DFT results

Calculations on an O-vacancy complex with 2 N in place of 2 neighboring O, near the interface between amorphous HfO₂ and the amorphous In₂O₃ beneath it (0.6 Å into the amorphous In2O3 from interface 1) with HISS (remark: one site in one model; the glass itself may hold the carrier; the defect moves or rebonds away from this site; includes a wider rearrangement of the stack; an unsure charge correction; the same calculation in HSE06 missed its lab check) yield a (+3/+2) charge transition level above the a-In₂O₃ VBM of 2.88 eV.